Calculations on In substituting for Ge (site 2 of 2) in a sheet of GeAsSe (1 in 8) with DFT (LDA) yield a largest local spin magnetic moment μ<sub>spin</sub> of 0.051 μ_B.